Crystal  Space group  System  Functional  Remark  Result
AuNi₅Te₈  I-4m2  neutral Ni vacancy defect (VNi) (6-fold site), 28 atoms/cell  PBEsol+DMFT  -  largest screened d-shell local moment in the paramagnetic phase 0.112 Bohr magnetons; largest instantaneous d-electron local moment 1.021 Bohr magnetons
NiPtO₃  R-3  -  r2SCAN+rVV10  not the ground state  largest local magnetic moment (spin contribution) 1.632 Bohr magnetons
FeB2  P63/mmc  (10-10) surface, 7.2 Å film  DFT (r2SCAN)  -  magnetic moment per atom 0.2 Bohr magnetons per atom
Pt₂Ni₆Ge₃Si₅  Pm  neutral Ni vacancy defect (VNi) (site 5 of 6), 32 atoms/cell  DFT-PBEsol  -  mean density of states in a window of roughly ±0.4 eV centred on EF 0.313 states/eV per atom